DFT results

PtGeSe (Pca21, #29), temperature: 300, carriers: electrons, doping: 19 by r2SCAN → AMSET electron mobility along the second-best axis at 300 K 913 cm²/(V s), POP share of the total electron scattering rate at 300 K (pure crystal) 92 %, polar optical phonon scattering rate of electrons in the pure crystal at 300 K 9.3 per ps, AMSET-calculated mobility at 300 K for an electron concentration of 10¹⁹ cm⁻³ 681 cm²/(V s), electrical conductivity at an electron concentration of 10¹⁹ cm⁻³ and 300 K (AMSET) 1091 S/cm, n-type PF_max at 300 K (AMSET, best axis) 47.4 μW/(cm K²)